We ran r²SCAN on Cu6Sb (copper antimonide) (space group P4/mmm) and found that its net magnetization is 0.00 μ_B/atom.
When ThReZn intermetallic (space group Imma) is calculated with r2SCAN+rVV10, the net magnetization is 0.00 μ_B/atom.
We ran r2SCAN+rVV10 on CsH2PO4 (space group P21) and found that its net magnetization is 0.00 μ_B/atom.
When RbAlSi2O6 (space group C2221) is calculated with r²SCAN, the net magnetization is 0.00 μ_B/atom.
When barium hexafluoroplumbate (space group C2/m) is calculated with r²SCAN, the net magnetization is 0.00 μ_B/atom.
When Y4PdGa12 intermetallic (space group Im-3m) is calculated with r²SCAN, the net magnetization is 0.00 μ_B/atom.
When selenium diiodide (space group P4/mmm) is calculated with r2SCAN+rVV10, the net magnetization is 0.00 μ_B/atom.
When CaLaMg2 intermetallic (space group Fm-3m) is calculated with GGA-PBEsol, the net magnetization is 0.00 μ_B/atom.